First-principles data

r2SCAN+rVV10 predicts that RbTaS₃ (#186) has an electron density-of-states effective mass of 1.11 m_e, an electron effective mass in the lightest direction of 0.93 m_e, a heaviest principal electron mass of 1.42 m_e, an energy separation to the next conduction band at the CBM of 1.57 eV, a density of states effective mass of holes mdh of 1.01 m_e and a minimum eigenvalue of the hole effective-mass tensor of 0.91 m_e. r2SCAN+U+rVV10 gives Cs₂CdVBr₆ (#225) an electron density-of-states effective mass of 0.30 m_e, a minimum interband spacing to the next-higher band over near-edge electron states of 0.22 eV, an electron effective mass in the lightest direction of 0.31 m_e, a heaviest principal electron mass of 0.31 m_e, an energy separation to the next conduction band at the CBM of 0.27 eV and a density of states effective mass of holes mdh of 4.83 m_e. DFT-r2SCAN gives LiYS₂ (#164) an electron density-of-states effective mass of 1.74 m_e, an electron effective mass in the lightest direction of 0.51 m_e, a heaviest principal electron mass of 1.63 m_e, an energy separation to the next conduction band at the CBM of 3.59 eV, a density of states effective mass of holes mdh of 2.26 m_e and a minimum eigenvalue of the hole effective-mass tensor of 0.56 m_e. r2SCAN+rVV10 gives anti-Ruddlesden-Popper Ca₄Sb₂O (#139) an electron density-of-states effective mass of 0.32 m_e, an electron effective mass in the lightest direction of 0.19 m_e, a heaviest principal electron mass of 1.06 m_e, an energy separation to the next conduction band at the CBM of 0.57 eV, a density of states effective mass of holes mdh of 0.89 m_e and a minimum eigenvalue of the hole effective-mass tensor of 0.41 m_e. r2SCAN+rVV10 gives TaSeS₃ (#2) an electron density-of-states effective mass of 1.33 m_e, an electron effective mass in the lightest direction of 0.28 m_e, a heaviest principal electron mass of 4.72 m_e, an energy separation to the next conduction band at the CBM of 0.55 eV, a density of states effective mass of holes mdh of 1.45 m_e and a minimum eigenvalue of the hole effective-mass tensor of 0.37 m_e. r2SCAN+rVV10 gives HgZn₃Se₄ (#25) an electron density-of-states effective mass of 0.10 m_e, an electron effective mass in the lightest direction of 0.09 m_e, a heaviest principal electron mass of 0.11 m_e, an energy separation to the next conduction band at the CBM of 2.00 eV, a density of states effective mass of holes mdh of 1.25 m_e and a minimum eigenvalue of the hole effective-mass tensor of 0.24 m_e. DFT-r2SCAN gives ScTeBr (#59) an electron density-of-states effective mass of 2.02 m_e, an electron effective mass in the lightest direction of 0.83 m_e, a heaviest principal electron mass of 2.14 m_e, an energy separation to the next conduction band at the CBM of 0.00 eV, a density of states effective mass of holes mdh of 0.91 m_e and a minimum eigenvalue of the hole effective-mass tensor of 0.19 m_e. r2SCAN+rVV10 predicts that B2SeS (P63mc) has an electron density-of-states effective mass of 2.47 m_e, an electron effective mass in the lightest direction of 0.34 m_e, a heaviest principal electron mass of 1.08 m_e, an energy separation to the next conduction band at the CBM of 0.38 eV, a density of states effective mass of holes mdh of 0.90 m_e and a minimum eigenvalue of the hole effective-mass tensor of 0.26 m_e. DFT-r2SCAN gives NbSe₂Cl₂ (#12) an electron density-of-states effective mass of 4.01 m_e, an electron effective mass in the lightest direction of 0.20 m_e, a heaviest principal electron mass of 17.19 m_e, an energy separation to the next conduction band at the CBM of 1.20 eV, a density of states effective mass of holes mdh of 2.66 m_e and a minimum eigenvalue of the hole effective-mass tensor of 0.74 m_e. r2SCAN+rVV10 gives AlS (R3m) an electron density-of-states effective mass of 1.37 m_e, an electron effective mass in the lightest direction of 0.49 m_e, a heaviest principal electron mass of 0.83 m_e, an energy separation to the next conduction band at the CBM of 1.66 eV, a density of states effective mass of holes mdh of 3.20 m_e and a minimum eigenvalue of the hole effective-mass tensor of 0.28 m_e. r2SCAN+rVV10 predicts that YCr₂Ga (#225) has an electron density-of-states effective mass of 1.89 m_e, an electron effective mass in the lightest direction of 0.45 m_e, a heaviest principal electron mass of 0.45 m_e, an energy separation to the next conduction band at the CBM of 1.12 eV, a density of states effective mass of holes mdh of 1.51 m_e and a minimum eigenvalue of the hole effective-mass tensor of 0.78 m_e. DFT-r2SCAN predicts that InAsO₄ (#82) has an electron density-of-states effective mass of 0.51 m_e, an electron effective mass in the lightest direction of 0.50 m_e, a heaviest principal electron mass of 0.53 m_e, an energy separation to the next conduction band at the CBM of 5.00 eV, a density of states effective mass of holes mdh of 22.18 m_e and a minimum eigenvalue of the hole effective-mass tensor of 7.74 m_e. r2SCAN+rVV10 predicts that vacancy-ordered double perovskite K2PdCl6 (Fm-3m) has an electron density-of-states effective mass of 1.27 m_e, an electron effective mass in the lightest direction of 0.64 m_e, a heaviest principal electron mass of 0.64 m_e, an energy separation to the next conduction band at the CBM of 1.08 eV, a density of states effective mass of holes mdh of 6.96 m_e and a minimum eigenvalue of the hole effective-mass tensor of 1.73 m_e. DFT-r2SCAN gives AgAuCl₄ (#15) an electron density-of-states effective mass of 1.54 m_e, an electron effective mass in the lightest direction of 0.69 m_e, a heaviest principal electron mass of 4.25 m_e, an energy separation to the next conduction band at the CBM of 0.47 eV, a density of states effective mass of holes mdh of 1.82 m_e and a minimum eigenvalue of the hole effective-mass tensor of 1.20 m_e. DFT-r2SCAN predicts that SrAl₄O₇ (#15) has an electron density-of-states effective mass of 0.44 m_e, an electron effective mass in the lightest direction of 0.42 m_e, a heaviest principal electron mass of 0.45 m_e, an energy separation to the next conduction band at the CBM of 2.68 eV, a density of states effective mass of holes mdh of 6.55 m_e and a minimum eigenvalue of the hole effective-mass tensor of 0.69 m_e. DFT-r2SCAN gives LiSiON (Pca21) an electron density-of-states effective mass of 0.51 m_e, an electron effective mass in the lightest direction of 0.48 m_e, a heaviest principal electron mass of 0.55 m_e, an energy separation to the next conduction band at the CBM of 1.15 eV, a density of states effective mass of holes mdh of 4.55 m_e and a minimum eigenvalue of the hole effective-mass tensor of 1.88 m_e.